Simulation summary

| Compound | Space group | Case | Theory | ¹¹⁵In nuclear quadrupole coupling constant [MHz] | Site spin magnetisation (Voronoi-cell integration) [electrons] |
|---|---|---|---|---|---|
| bixbyite In2O3 | Ia-3 | interstitial O next to interstitial O, charge +1, spin 1/2, about C1 symmetry, nucleus: In with 6 O at 2.13 to 2.24 Å, 4.89 Å from the atom with the most spin | r²SCAN on HSE06 geometries | -78.0 | 0.000 |
| InGaZnO4 (IGZO) | No. 10 | complex formed by an aluminum-on-gallium substitution and a gallium vacancy defect (AlGa–VGa), Ga and Zn ordered in rows, charge -2, spin 1/2, about Cs symmetry, nucleus: In with 6 O at 2.16 to 2.24 Å, 3.08 Å from the atom with the most spin | PBEsol on HSE06 geometries | 192 | -0.001 |